r²SCAN+rVV10 predicts that monoclinic La$_{4}$SbP$_{2}$Se (space group #10) has an imaginary part of the interband dielectric function at 0.5 eV of 1.4, an imaginary part of the interband dielectric function at 0.75 eV of 0.60, an imaginary part of the interband dielectric function at 1 eV of 0.76, an imaginary part of the interband dielectric function at 1.25 eV of 1.5, an imaginary part of the interband dielectric function at 1.5 eV of 3.3 and an imaginary part of the interband dielectric function at 2 eV of 6.2. r2SCAN meta-GGA gives Mg3IrAl3Si2 (space group P-62m) an imaginary part of the interband dielectric function at 0.5 eV of 10, an imaginary part of the interband dielectric function at 0.75 eV of 13, an imaginary part of the interband dielectric function at 1 eV of 22, an imaginary part of the interband dielectric function at 1.25 eV of 23, an imaginary part of the interband dielectric function at 1.5 eV of 13 and an imaginary part of the interband dielectric function at 2 eV of 21. r²SCAN+rVV10 gives Ti2NbSe6 (space group C2/m) an imaginary part of the interband dielectric function at 3 eV of 6.4 and an imaginary part of the interband dielectric function at 5 eV of 9.1. r2SCAN meta-GGA gives orthorhombic CuSc$_{2}$N (space group #63) an imaginary part of the interband dielectric function at 0.5 eV of 44, an imaginary part of the interband dielectric function at 0.75 eV of 28, an imaginary part of the interband dielectric function at 1 eV of 24, an imaginary part of the interband dielectric function at 1.25 eV of 21, an imaginary part of the interband dielectric function at 1.5 eV of 16 and an imaginary part of the interband dielectric function at 2 eV of 12. r2SCAN meta-GGA predicts that hexagonal NiCaAs (space group #194) has an imaginary part of the interband dielectric function at 3 eV of 5.4 and an imaginary part of the interband dielectric function at 5 eV of 6.1. r2SCAN meta-GGA predicts that monoclinic Mo$_{2}$SbS$_{2}$ (space group #11) has an imaginary part of the interband dielectric function at 3 eV of 15 and an imaginary part of the interband dielectric function at 5 eV of 11. r2SCAN meta-GGA gives MgPt2O6 (space group P-31m) an imaginary part of the interband dielectric function at 3 eV of 3.3 and an imaginary part of the interband dielectric function at 5 eV of 5.3. r2SCAN meta-GGA predicts that rhombohedral Mg$_{9}$La$_{2}$Ca (space group #166) has an imaginary part of the interband dielectric function at 0.5 eV of 124, an imaginary part of the interband dielectric function at 0.75 eV of 60, an imaginary part of the interband dielectric function at 1 eV of 36, an imaginary part of the interband dielectric function at 1.25 eV of 27, an imaginary part of the interband dielectric function at 1.5 eV of 23 and an imaginary part of the interband dielectric function at 2 eV of 14. r2SCAN meta-GGA predicts that orthorhombic ScSb$_{2}$ (space group #62) has an imaginary part of the interband dielectric function at 0.5 eV of 56, an imaginary part of the interband dielectric function at 0.75 eV of 30, an imaginary part of the interband dielectric function at 1 eV of 24, an imaginary part of the interband dielectric function at 1.25 eV of 25, an imaginary part of the interband dielectric function at 1.5 eV of 23 and an imaginary part of the interband dielectric function at 2 eV of 27. r2SCAN meta-GGA gives tetragonal IrCaP (space group #109) an imaginary part of the interband dielectric function at 0.5 eV of 49, an imaginary part of the interband dielectric function at 0.75 eV of 42, an imaginary part of the interband dielectric function at 1 eV of 26, an imaginary part of the interband dielectric function at 1.25 eV of 25, an imaginary part of the interband dielectric function at 1.5 eV of 23 and an imaginary part of the interband dielectric function at 2 eV of 13. r2SCAN meta-GGA predicts that hexagonal AlZnDy (space group #194) has an imaginary part of the interband dielectric function at 0.5 eV of 32, an imaginary part of the interband dielectric function at 0.75 eV of 13, an imaginary part of the interband dielectric function at 1 eV of 15, an imaginary part of the interband dielectric function at 1.25 eV of 29, an imaginary part of the interband dielectric function at 1.5 eV of 21 and an imaginary part of the interband dielectric function at 2 eV of 11. r2SCAN meta-GGA predicts that tetragonal AlRh$_{5}$Ca$_{2}$B$_{2}$ (space group #127) has an imaginary part of the interband dielectric function at 3 eV of 11 and an imaginary part of the interband dielectric function at 5 eV of 6.7. r2SCAN meta-GGA predicts that tetragonal Sn$_{4}$Ni$_{15}$Nb (space group #123) has an imaginary part of the interband dielectric function at 0.5 eV of 42, an imaginary part of the interband dielectric function at 0.75 eV of 71, an imaginary part of the interband dielectric function at 1 eV of 80, an imaginary part of the interband dielectric function at 1.25 eV of 61, an imaginary part of the interband dielectric function at 1.5 eV of 45 and an imaginary part of the interband dielectric function at 2 eV of 23. r2SCAN meta-GGA gives cubic rhodium triphosphide (RhP$_{3}$) (space group #204) an imaginary part of the interband dielectric function at 3 eV of 17 and an imaginary part of the interband dielectric function at 5 eV of 15. r2SCAN meta-GGA predicts that cubic GaHfRu$_{2}$ (space group #225) has an imaginary part of the interband dielectric function at 0.5 eV of 61, an imaginary part of the interband dielectric function at 0.75 eV of 9.8, an imaginary part of the interband dielectric function at 1 eV of 18, an imaginary part of the interband dielectric function at 1.25 eV of 8.8, an imaginary part of the interband dielectric function at 1.5 eV of 9.2 and an imaginary part of the interband dielectric function at 2 eV of 18. r2SCAN meta-GGA predicts that tetragonal ZnMoTa$_{2}$ (space group #123) has an imaginary part of the interband dielectric function at 3 eV of 23 and an imaginary part of the interband dielectric function at 5 eV of 13. r2SCAN meta-GGA gives Pd7InSi2 (space group I4/mmm) an imaginary part of the interband dielectric function at 0.5 eV of 100, an imaginary part of the interband dielectric function at 0.75 eV of 43, an imaginary part of the interband dielectric function at 1 eV of 26, an imaginary part of the interband dielectric function at 1.25 eV of 26, an imaginary part of the interband dielectric function at 1.5 eV of 27 and an imaginary part of the interband dielectric function at 2 eV of 18. r2SCAN meta-GGA gives orthorhombic Au$_{8}$Ag$_{3}$Sr$_{3}$ (space group #71) an imaginary part of the interband dielectric function at 3 eV of 6.8 and an imaginary part of the interband dielectric function at 5 eV of 4.5. r2SCAN meta-GGA gives orthorhombic Ag$_{11}$La$_{3}$ (space group #71) an imaginary part of the interband dielectric function at 3 eV of 6.4 and an imaginary part of the interband dielectric function at 5 eV of 6.6. r2SCAN meta-GGA predicts that rhombohedral IrTi$_{3}$S$_{6}$ (space group #148) has an imaginary part of the interband dielectric function at 0.5 eV of 57, an imaginary part of the interband dielectric function at 0.75 eV of 37, an imaginary part of the interband dielectric function at 1 eV of 19, an imaginary part of the interband dielectric function at 1.25 eV of 12, an imaginary part of the interband dielectric function at 1.5 eV of 9.4 and an imaginary part of the interband dielectric function at 2 eV of 12. r²SCAN+rVV10 gives orthorhombic BiPdBaSb (space group #63) an imaginary part of the interband dielectric function at 3 eV of 9.0 and an imaginary part of the interband dielectric function at 5 eV of 7.3. r2SCAN meta-GGA predicts that orthorhombic BiY$_{2}$TeO$_{8}$ (space group #65) has an imaginary part of the interband dielectric function at 3 eV of 0.75 and an imaginary part of the interband dielectric function at 5 eV of 2.8. r2SCAN meta-GGA predicts that tetragonal Au$_{4}$AgPtPd$_{2}$ (space group #123) has an imaginary part of the interband dielectric function at 3 eV of 12 and an imaginary part of the interband dielectric function at 5 eV of 5.1. r2SCAN meta-GGA gives trigonal Nb$_{2}$Ta$_{7}$ (space group #164) an imaginary part of the interband dielectric function at 3 eV of 16 and an imaginary part of the interband dielectric function at 5 eV of 17.